Calculated properties

gas-phase dissociative electron attachment e⁻ + Ti(CH2Ph)Cl3 → TiCl3 + CH2Ph⁻ by B2GP-PLYP-D3(BJ)//ωB97X-D3(BJ) (remark: not checked against measurements) -> thermochemical threshold E<sub>th</sub>(0 K) 1.23 eV
the gas-phase ion-pair formation e⁻ + TiCp(NMe2) → Ti(NMe2)⁺ + Cp⁻ + e⁻ by CCSD(T)//ωB97X-D3(BJ) (remark: not checked against measurements) -> thermochemical threshold E<sub>th</sub>(0 K) 8.72 eV